Pt₂Al₃ in No. 164, freestanding 0.76-nm-diameter nanowire oriented along the [21̄1̄0] direction, longitudinal transport at 300 K, one 12-atom Al₇Pt₅ unit per period, from projections onto atom-centered spheres; r2SCAN (remark: very sensitive to the Fermi level); proportion of the total ballistic conductance G_bal on atoms with reduced coordination: 85.0 %
Al₂Sc in No. 227, isolated 1.69 nm thick (110) slab, 13 atomic planes, both outermost planes Al, [11̄0] transport at 300 K, from projections onto atom-centered spheres; r2SCAN; fraction of the ballistic conductance carried by layer 1 from the top (Al): 3.2 %; ballistic conductance projected onto layer 2 from the top (Al + Sc), normalized to the total: 16.1 %; fraction of the ballistic conductance carried by layer 3 from the top (Al): 1.4 %; ballistic conductance projected onto layer 4 from the top (Al + Sc), normalized to the total: 16.3 %; fraction of the ballistic conductance carried by layer 5 from the top (Al): 0.8 %; ballistic conductance projected onto layer 6 from the top (Al + Sc), normalized to the total: 11.8 %
PtSi in No. 62, freestanding 1.35-nm-diameter nanowire oriented along the [010] direction, longitudinal transport at 300 K, one 34-atom Pt₁₇Si₁₇ unit per period, from projections onto atom-centered spheres; r2SCAN; proportion of the total ballistic conductance G_bal on atoms with reduced coordination: 68.0 %
TaP in I41md, free-standing 0.57 nm thick (001) film, 4 atomic layers, unlike faces with the top one Ta-terminated, with 9 O atoms/nm² adsorbed in an ordered layer on the top face, 300 K, current along the less conductive in-plane <100> axis, by projection on atomic spheres; r2SCAN; ballistic conductance projected onto the O adsorbate, normalized to the total: 5.6 %; fraction of the ballistic conductance carried by layer 1 from the top (Ta): 43.1 %; fraction of the ballistic conductance carried by layer 2 from the top (P): 3.7 %; fraction of the ballistic conductance carried by layer 3 from the top (Ta): 32.8 %; fraction of the ballistic conductance carried by layer 4 from the top (P): 14.8 %
Rh in No. 225, isolated 3.08 nm thick (111) slab, 14-atomic-layer slab, ordered H adsorption on the top side at 8 × 10¹⁴ atoms/cm², conduction along [101̄] at 300 K, site-projected within atomic spheres; r2SCAN (remark: magnetic here, unlike the bulk, perhaps spuriously; functionals differ widely on its moments); layer-resolved ballistic conductance fraction (layer 6 from the top): 7.2 %; layer-resolved ballistic conductance fraction (layer 7 from the top): 7.0 %; layer-resolved ballistic conductance fraction (layer 8 from the top): 7.0 %; layer-resolved ballistic conductance fraction (layer 9 from the top): 7.0 %; layer-resolved ballistic conductance fraction (layer 10 from the top): 7.2 %; layer-resolved ballistic conductance fraction (layer 11 from the top): 6.9 %
TiSi₂ in No. 70, isolated 1.24 nm thick (111) slab, a < b < c setting, 20 atomic layers, Si-terminated on both faces with the cut 0.28 Å above the next Si layer, ordered F adlayer of 4.4 atoms/nm² on the top face, 300 K, current along [11̄0], projected onto atomic spheres; r2SCAN; fraction of the ballistic conductance carried by layer 18 from the top (Si): 2.4 %; fraction of the ballistic conductance carried by layer 19 from the top (Si): 3.0 %; fraction of the ballistic conductance carried by layer 20 from the top (Si): 2.4 %
Pt in No. 225, isolated 1.13 nm thick (111) slab, 5-atomic-layer slab, ordered F adsorption on the top side at 7.5 × 10¹⁴ atoms/cm², conduction along [101̄] at 300 K, site-projected within atomic spheres; PBEsol; ballistic conductance projected onto the F adsorbate, normalized to the total: 1.1 %; layer-resolved ballistic conductance fraction (layer 1 from the top): 16.6 %; layer-resolved ballistic conductance fraction (layer 2 from the top): 21.0 %; layer-resolved ballistic conductance fraction (layer 3 from the top): 21.0 %; layer-resolved ballistic conductance fraction (layer 4 from the top): 22.0 %; layer-resolved ballistic conductance fraction (layer 5 from the top): 18.2 %
PtAl in No. 198, isolated 3.9 nm thick (100) slab, 32 atomic layers, both surfaces Al/Pt-terminated and cut 0.92 Å above the next Al/Pt plane, T = 300 K, transport along the higher-conductivity in-plane <100> direction, projected onto atomic spheres; r2SCAN; ballistic conductance projected onto layer 1 from the top (Al + Pt), normalized to the total: 5.2 %; ballistic conductance projected onto layer 2 from the top (Al + Pt), normalized to the total: 5.2 %; ballistic conductance projected onto layer 3 from the top (Al + Pt), normalized to the total: 2.8 %; ballistic conductance projected onto layer 4 from the top (Al + Pt), normalized to the total: 3.4 %; ballistic conductance projected onto layer 5 from the top (Al + Pt), normalized to the total: 2.3 %; ballistic conductance projected onto layer 6 from the top (Al + Pt), normalized to the total: 2.5 %